Calculated properties

Formula  Space group  Case  measured  Method  Remark  Electron effective mass [m_e]
rhombohedral ordered In$_{0.6}$Al$_{0.4}$P  R3m  (0001) biaxial strain, ε$_{∥}$ = +2.4%, ε$_{⊥}$ = 0  -  DFT (LDA)  -  0.08
beta-tridymite SiO2  P63/mmc  +1.5% shear strain between [1-100] and [11-20]  SiO2 (amorphous): electron mass 0.5 m_e (film, tunnelling effective mass, thermally grown thin oxide, Fowler-Nordheim tunnelling)  DFT-PBEsol  -  0.59
cubic ordered Si$_{0.25}$Ge$_{0.75}$C  P$\bar{4}$3m  +2% [001] uniaxial strain, lateral dimensions fixed  -  GFN1-xTB (tight binding)  -  0.54
orthorhombic TeSMoO$_{9}$  Amm2  -  -  DFT-PBE  doubtful: the gap is so narrow that the bands may be inverted  0.88
tetragonal BaAl$_{2}$TiO$_{6}$  P4/mmm  -  -  DFT-PBEsol  -  0.92
monoclinic ZrSiN$_{2}$O  P2$_{1}$  -  -  LDA+U  doubtful  3.63
monoclinic ordered Sn$_{0.25}$Ge$_{0.75}$S$_{0.25}$Se$_{0.75}$  Pm  +3% [001] uniaxial strain, lateral dimensions fixed  -  DFT (LDA)  -  0.26
rhombohedral Hg$_{3}$Al$_{2}$S$_{6}$  R3  -  -  DFT-r2SCAN  -  0.22
monoclinic ordered Sn$_{0.125}$Ge$_{0.875}$Se  Cm  biaxially strained by +0.8% in the (001) plane  -  DFT (LDA)  -  0.20
rhombohedral ordered Mg$_{0.25}$Zn$_{0.75}$O  R3m  biaxially strained by -1% in the (10$\bar{1}$0) plane  -  DFT-PBE  -  0.19
cubic ordered Ba$_{0.5}$Ca$_{0.5}$Hf$_{0.5}$Zr$_{0.5}$O$_{3}$  F$\bar{4}$3m  -  -  DFT-PBEsol  -  0.49
rhombohedral BaNi$_{2}$Sb$_{2}$O$_{8}$  R3  -  -  TPSS  -  0.37